DFT results

According to RPA, on RPBE's structures, the (0001) surface of Ni3InSnSe2 in R-3m (sites: 2) has a ΔE_ads of CO at the RPA level of -0.18 eV.